Simulation summary

SiH3CH3 adsorbed on Si-terminated PtSi(011) (axes b < a < c) precovered with 7.6 F per nm², 1.58 nm² cell by rev-vdW-DF2 (remark: the surface itself rearranges; the layer rearranges into a lower form than its reference; it may split as it lands; the layer has a lower arrangement that the search missed; may include a further rebuilding of the surface) -> q_Bader(ads) 0.23 e, adsorption-induced work function shift Δφ -0.66 eV, harmonic ν_max of the adsorbate 3066 cm-1